crystal, system, theory, remark, "lower bound for the base-10 logarithm of the ratio of uptake rates on clean, unterminated Si versus Al2O3 at 400 °C", "lower bound for the base-10 logarithm of the ratio of uptake rates on clean, unterminated Si versus Al2O3 at 500 °C", "lower bound for the base-10 logarithm of the ratio of uptake rates on clean, unterminated Si versus Al2O3 at 600 °C", upper limit of log10 selectivity (ratio of uptake rates) for bare Si over Al2O3 at 400 °C, upper limit of log10 selectivity (ratio of uptake rates) for bare Si over Al2O3 at 500 °C, upper limit of log10 selectivity (ratio of uptake rates) for bare Si over Al2O3 at 600 °C
"bare (100) face of silicon (asymmetric dimers, p(2×2) periodicity) versus noncrystalline Al2O3 carrying 7.2 OH groups per square nanometre", "initial uptake of GeH4 with no inhibitor, at 10 Pa precursor", transition-state theory on rev-vdW-DF2//r2SCAN+rVV10 (no better than guessing on published processes), "this method missed its lab check on sticking probabilities; first steps on ideal surfaces, not a film's selectivity; one patch of a glass that a learned potential made; the limits are for a further step that takes 1 s or no time; the slab has a lower form; this approach missed its lab check on selectivity; uptake on Al2O3 is rough; uptake on bare Si may be too low", 6.9, 5.8, 4.2, 11.0, 9.6, 7.8